Computed values

compound  system  functional  remark  C_Q(²H) [MHz]  asymmetry parameter η of the electric field gradient tensor
amorphous oxide of In and Ga in the atomic ratio 1:5  H atom (of a hydroxyl; nearest O at 0.995 and 1.57 Å; its O has Ga at 1.95 Å (which has 4 O), Ga at 2.24 Å (5 O), In at 2.24 Å (6 O)) at interstitial H (charge +1; as a hydroxyl; nearest metals Ga at 2.4 Å, Ga at 2.5 Å, Ga at 2.6 Å, In at 2.8 Å and Ga at 2.8 Å)  r2SCAN meta-GGA  such values missed their lab check, which had only other elements; a learned potential made the glass  0.194  0.01
amorphous oxide of In and Zn in the atomic ratio 5:1  H atom (neighbours In at 1.78 Å (which has 4 O), In at 2.29 Å (5 O); nearest O at 2.65 and 2.81 Å) at an O vacancy holding two H (charge +2; as one H on metal and a hydroxyl; the missing O was bonded to 3 In; nearest metals In at 2.0 Å, In at 2.3 Å, In at 2.7 Å, Zn at 2.8 Å and In at 3.5 Å)  r2SCAN meta-GGA  such values missed their lab check, which had only other elements; a learned potential made the glass  0.055  0.22
amorphous oxide of Ga and Zn in the atomic ratio 1:5  H atom (of a hydroxyl; nearest O at 0.990 and 1.70 Å; its O has Zn at 2.00 Å (which has 3 O), Zn at 2.10 Å (4 O), Zn at 2.20 Å (5 O)) at interstitial H (charge -1; as a hydroxyl; nearest metals Zn at 2.3 Å, Zn at 2.4 Å, Zn at 2.6 Å, Ga at 2.6 Å and Zn at 2.6 Å)  LAK on r2SCAN geometries  such values missed their lab check, which had only other elements; a learned potential made the glass; metals trap two of the electrons, and in HSE06 such forms are almost never as stable as charge +1; includes a lasting rearrangement of the glass  0.212  0.02
non-crystalline In–Ga–Zn oxide with [In]:[Ga]:[Zn] = 1:4:1  H atom (neighbours Zn at 1.67 Å (which has 3 O), Zn at 1.71 Å (3 O); nearest O at 2.62 and 2.64 Å) at an O vacancy holding two H (charge +2; as one H on metal and a hydroxyl; the missing O was bonded to 1 In, 1 Ga and 2 Zn; nearest metals Zn at 1.9 Å, Zn at 2.0 Å, Ga at 2.2 Å, In at 2.4 Å and Ga at 3.5 Å)  r2SCAN meta-GGA  such values missed their lab check, which had only other elements; a learned potential made the glass; the structure isn't a minimum in HSE06  -0.041  0.66
amorphous In2O3 (a-In2O3)  H atom (neighbours In at 1.88 Å (which has 4 O), In at 1.95 Å (5 O); nearest O at 2.48 and 2.62 Å) at an O vacancy holding one H (charge +1; as H on metal; the missing O was bonded to 3 In; nearest metals In at 2.1 Å, In at 2.2 Å, In at 2.3 Å, In at 3.1 Å and In at 3.2 Å)  HSE06 on r2SCAN geometries  such values missed their lab check, which had only other elements; a learned potential made the glass  0.055  0.19
amorphous In-Ga-Zn oxide (In:Ga:Zn = 4:1:1)  H atom (of a hydroxyl; nearest O at 0.987 and 2.39 Å; its O has In at 2.23 Å (which has 5 O), In at 2.24 Å (6 O), In at 2.27 Å (6 O); H at 1.62 Å) at two interstitial H from a split H2 (charge 0; as one H on metal and a hydroxyl; the metals nearest to either H are In at 1.8 Å, In at 2.6 Å, In at 2.6 Å, In at 2.6 Å and In at 2.7 Å)  LAK on r2SCAN geometries  such values missed their lab check, which had only other elements; a learned potential made the glass  0.237  0.05
amorphous oxide of In and Zn in the atomic ratio 1:5  H atom (of a hydroxyl; nearest O at 1.024 and 1.54 Å; its O has Zn at 1.99 Å (which has 4 O), Zn at 2.04 Å (4 O), Zn at 2.16 Å (5 O)) at interstitial H (charge +1; as a hydroxyl; nearest metals Zn at 2.2 Å, Zn at 2.4 Å, Zn at 2.5 Å, Zn at 2.6 Å and Zn at 3.0 Å)  LAK on r2SCAN geometries  such values missed their lab check, which had only other elements; a learned potential made the glass; includes a lasting rearrangement of the glass  0.140  0.10
amorphous oxide of In and Zn in the atomic ratio 2:1  H atom (neighbours In at 1.78 Å (which has 4 O), In at 2.02 Å (5 O); nearest O at 2.70 and 2.85 Å) at an O vacancy holding one H (charge +1; as H on metal; the missing O was bonded to 3 In; nearest metals In at 2.0 Å, In at 2.3 Å, In at 3.4 Å, In at 3.6 Å and In at 3.8 Å)  HSE06 on r2SCAN geometries  such values missed their lab check, which had only other elements; a learned potential made the glass  0.058  0.35
non-crystalline In–Ga–Zn oxide with [In]:[Ga]:[Zn] = 2:3:1  H atom (neighbours In at 1.90 Å (which has 5 O), In at 1.97 Å (6 O); nearest O at 2.48 and 2.53 Å) at interstitial H (charge -1; as H on metal; nearest metals In at 1.9 Å, In at 2.0 Å, Ga at 3.0 Å, Ga at 3.2 Å and In at 3.4 Å)  HSE06 on r2SCAN geometries  such values missed their lab check, which had only other elements; a learned potential made the glass; the structure isn't a minimum in HSE06; usually not the lowest form at this charge  0.041  0.66
amorphous oxide of In and Ga in the atomic ratio 1:1  H atom (neighbours In at 1.90 Å (which has 4 O), In at 1.94 Å (4 O); nearest O at 2.52 and 2.60 Å) at an O vacancy holding two H (charge 0; as two H on metals; the missing O was bonded to 3 In and 1 Ga; nearest metals In at 1.9 Å, In at 2.1 Å, Ga at 2.4 Å, In at 2.5 Å and In at 3.9 Å)  LAK on r2SCAN geometries  such values missed their lab check, which had only other elements; a learned potential made the glass  0.049  0.24
non-crystalline In–Ga–Zn oxide with [In]:[Ga]:[Zn] = 2:1:3  H atom (neighbours Zn at 1.61 Å (which has 3 O), In at 1.85 Å (5 O); nearest O at 2.39 and 2.66 Å) at interstitial H (charge -1; as H on metal; nearest metals Zn at 1.6 Å, In at 1.9 Å, In at 3.1 Å, In at 3.3 Å and Zn at 3.5 Å)  HSE06 on r2SCAN geometries  such values missed their lab check, which had only other elements; a learned potential made the glass; usually not the lowest form at this charge  0.091  0.09
amorphous In-Ga oxide (In:Ga = 3:1)  H atom (of a hydroxyl; nearest O at 0.977 and 1.97 Å; its O has In at 2.24 Å (which has 6 O), In at 2.40 Å (6 O), In at 2.47 Å (6 O)) at interstitial H (charge +1; as a hydroxyl; nearest metals In at 2.4 Å, In at 2.6 Å, In at 2.6 Å, In at 2.8 Å and In at 2.9 Å)  LAK on r2SCAN geometries  such values missed their lab check, which had only other elements; a learned potential made the glass  0.258  0.04
non-crystalline In–Ga–Zn oxide with [In]:[Ga]:[Zn] = 10:1:1  H atom (neighbours In at 1.83 Å (which has 5 O), In at 2.08 Å (5 O); nearest O at 2.53 and 2.79 Å) at an O vacancy holding two H (charge 0; as two H on metals; the missing O was bonded to 2 Ga and 1 Zn; nearest metals Ga at 1.6 Å, Ga at 2.1 Å, Zn at 2.1 Å, Ga at 3.2 Å and In at 3.5 Å)  r2SCAN meta-GGA  such values missed their lab check, which had only other elements; a learned potential made the glass; includes a lasting rearrangement of the glass  0.062  0.09
amorphous oxide of Ga and Zn in the atomic ratio 1:2  H atom (neighbours Ga at 1.58 Å (which has 3 O), Zn at 1.90 Å (3 O); nearest O at 2.54 and 2.71 Å) at an O vacancy holding one H (charge +1; as H on metal; the missing O was bonded to 1 Ga and 2 Zn; nearest metals Ga at 1.7 Å, Zn at 2.0 Å, Zn at 2.1 Å, Ga at 3.0 Å and Zn at 3.4 Å)  HSE06 on r2SCAN geometries  such values missed their lab check, which had only other elements; a learned potential made the glass  0.081  0.31
low-density amorphous InGaZnO4 (5.24 g/cm³)  H atom (of a hydroxyl; nearest O at 0.963 and 3.34 Å; its O has Zn at 2.00 Å (which has 3 O), In at 2.14 Å (5 O)) at interstitial H (charge -1; as a hydroxyl; nearest metals Zn at 2.6 Å, In at 2.7 Å, Ga at 3.4 Å, Ga at 3.5 Å and Zn at 3.6 Å)  LAK on r2SCAN geometries  such values missed their lab check, which had only other elements; a learned potential made the glass; metals trap two of the electrons, and in HSE06 such forms are almost never as stable as charge +1; includes a lasting rearrangement of the glass  0.314  0.04
amorphous In-Ga-Zn oxide (In:Ga:Zn = 3:1:1)  H atom (of a hydroxyl; nearest O at 0.993 and 1.82 Å; its O has In at 2.17 Å (which has 5 O), In at 2.37 Å (6 O), In at 2.55 Å (6 O)) at interstitial H (charge +1; as a hydroxyl; nearest metals In at 2.4 Å, Zn at 2.6 Å, In at 2.6 Å, In at 2.9 Å and Ga at 3.0 Å)  r2SCAN meta-GGA  such values missed their lab check, which had only other elements; a learned potential made the glass  0.213  0.12